According to DFT-LDA, BeNaAgSiSe4 (space group I-4) (-1.6% uniaxial strain along [110]) has a theoretical smallest direct gap of 1.473 eV.